{"formula": "La₂MgO₄", "sg": "P4₂/ncm, tetragonal", "xc": "r2SCAN", "density [g/cc]": 6.30, "formation energy ΔEcp relative to the most competing phases [meV atom⁻¹]": 33, "cohesive energy [eV per atom]": 6.44}
{"formula": "Ni₂RuBe₂", "sg": "I4/mmm, tetragonal", "xc": "r2SCAN, from the Fermi surface", "average plasma frequency [eV]": 6.26}
{"formula": "Li₄ZnAl₃", "sg": "P4̄m2, tetragonal", "xc": "PBEsol", "intrinsic resistivity at 300 K [μΩ·cm]": 7.3}
{"formula": "ZnSO4", "sg": "I-4", "xc": "r2SCAN", "magnetization M [Bohr magnetons per atom]": 0.00}
{"formula": "AgP₂ (silver diphosphide)", "sg": "P2₁/c, monoclinic", "xc": "HSE06", "calculated minimum direct band gap [eV]": 1.43}
{"formula": "Mo₅Ge₃C", "sg": "P6₃/mcm, hexagonal", "xc": "PBEsol, at 300 K with vibrations", "vibrationally corrected PBEsol equilibrium volume at 300 K [A^3/atom]": 13.90}
{"formula": "Lu2RhIr", "sg": "P4/mmm", "xc": "r2SCAN", "density [g/cc]": 14.44, "formation energy ΔEcp relative to the most competing phases [meV atom⁻¹]": 17, "cohesive energy [eV per atom]": 6.33, "density of states at the Fermi energy [per eV per atom]": 0.31}
{"formula": "CaNiGa₃Ge", "sg": "I4mm, tetragonal", "xc": "r2SCAN", "volume per atom [A^3/atom]": 17.5}
{"formula": "Mg₂PtBe", "sg": "P6₃/mmc, hexagonal", "xc": "r2SCAN", "formation energy per atom [eV per atom]": -0.53}
{"formula": "RbMoSbO₆", "sg": "Ima2, orthorhombic", "xc": "r2SCAN", "formation energy per atom [eV per atom]": -1.97}
{"formula": "Ti₃Sn", "sg": "Cmcm, orthorhombic", "xc": "r2SCAN, from the Fermi surface", "average plasma frequency [eV]": 1.83}
{"formula": "TiRh", "sg": "P4/mmm, tetragonal", "xc": "r2SCAN, for the best-conducting or the mean polarisation", "ħω_p of the lowest plasmon (most conductive polarisation or polarisation average) [eV]": 11.86}